| Compound | Space group | Case | Theory | Remark | Result |
|---|---|---|---|---|---|
| Fe₂Sb₃ | R3̄c | - | HSE06 | doubtful | energy of formation 0.13 eV/atom |
| Hf₂ScN₃ | P3̄m1 | - | r2SCAN | - | density of states within about 0.2 eV of the Fermi level 0.243 states/eV per atom |
| MgInSb | R3m | -3.6% biaxial strain in the (0001) plane | r2SCAN | - | lattice constant a 4.286 Å; lattice constant c 30.29 Å; density 5.393 g/cm³; mean distance to the nearest neighbour 2.926 Å; shortest distance from Sb to its first shell of neighbours 2.911 Å; longest distance from Sb to its first shell of neighbours 3.376 Å |
| NiIrSi₄ | R3̄m | - | r2SCAN | - | volume 14.2 Å³/atom |
| NiRh₅ | Cmmm | on the lattice of Rh5Pt | HSEsol | - | computed band gap 0.00 eV |
| PdCs₂S₂ | Cmc2₁ | - | OFR2 | - | mean electron mass 1.01 m_e |
| TaBaO₃ | Pm3̄m | - | r2SCAN | - | energy of formation -3.17 eV/atom |
| SnGe₂O₆ | P3̄1m | - | RS-DDH | - | computed band gap 3.87 eV |
| AlTiN₂ | R3̄m | - | r2SCAN | - | density of states within about 0.2 eV of the Fermi level 0.325 states/eV per atom; mean Fermi velocity 5.043 10⁵ m/s |
| Al₃CrNi₂O₈ | R3̄m | - | PBEsol | - | net moment 0.49 μB/atom |
| Hf4TiN4 | I4/m | - | MACE-MPA-0 (machine-learned potential) | - | lowest optical phonon at the zone centre (negative if imaginary) 109.5 cm⁻¹ |
| Al₂Rb₂Se₃S | P1 | - | HSE06 | - | lattice constant a 5.967 Å; lattice constant b 7.186 Å; lattice constant c 7.186 Å; density 3.200 g/cm³; mean distance to the nearest neighbour 2.628 Å; shortest distance from Al to its first shell of neighbours 2.249 Å |
| Au₂PtLu₃ | P4/mmm | - | MACE-MPA-0 (machine-learned potential) | - | bulk modulus 98 GPa |
| Pt₂TiSe₃Te₃ | P3m1 | on the lattice of HfPt2Se3Te3 | r2SCAN+D3(BJ) | - | mean distance to the nearest neighbour 2.637 Å; mean distance from the Ti site to its 6 nearest neighbours 2.779 Å |
| Mn₃TaSc₂ | P4/mmm | - | PBEsol | - | density of states within about 0.2 eV of the Fermi level 1.181 states/eV per atom; spin polarisation near the Fermi level -72.04 % |
| Ni₄Pt₇ | P1̄ | -1% biaxial strain in the (010) plane | PBEsol | - | net moment 0.40 μB/atom |
| Be₄CsAs₃ | P4/mmm | - | HSE06 | - | mean electron mass 0.35 m_e |
| NiPdPt₂Sc₄ | R3̄m | - | PET-OMat-S (machine-learned potential) | without LO-TO splitting | top optical phonon 247 cm-1 |
| Bi₂O₂Te | I4/mmm | - | LDA | - | density of states within about 0.2 eV of the Fermi level 0.065 states/eV per atom |
| CdGeAs2 | Amm2 | - | HSE06 | - | density of states within about 0.4 eV of the Fermi level 0.190 states/eV per atom |
| GaCdSiN₃ | Cc | - | DD-r2SCANH | - | computed smallest direct gap 4.000 eV; median energy of the optical transitions 9.687 eV |
| VBaH₆ | R3̄ | - | HSE06 | - | largest spin moment on one atom 1.034 μB |
| Ac₂ZnO₄ | I4/mmm | -1% biaxial strain in the (001) plane | r2SCANh | - | computed band gap 1.95 eV |
| Al₂MgTe₄ | Ama2 | - | MACE-MPA-0 (machine-learned potential) | - | lowest optical phonon at the zone centre (negative if imaginary) 36.77 cm⁻¹ |